DFT results

Within PBE0@PBE, tetragonal Si2CGe in I-42d, No. 122 (+1.5% isotropic strain within the (100) plane) is found to have a calculated minimum direct band gap of 1.677 eV.
trigonal ordered Cd0.5Hg0.5S0.5Se0.5 in P3m1, No. 156 was studied in DFT (r2SCAN) (remark: doubtful: the gap is so narrow that the bands may be inverted), where its directionally averaged hole effective mass (harmonic mean) equals 0.090 m₀.
Within DFT (PBE), wurtzite BeTe in P63mc (-1.2% biaxial strain in the (0001) plane) is found to have a strain energy of 2.996 meV per atom and a mean biaxial stress (tension positive) of -1.768 GPa.
tetragonal TaSrO2Se in P4/mmm, No. 123 was studied in PET-OMat-S (machine-learned potential) (remark: without LO-TO splitting), where its highest optical phonon frequency at Γ equals 452 1/cm.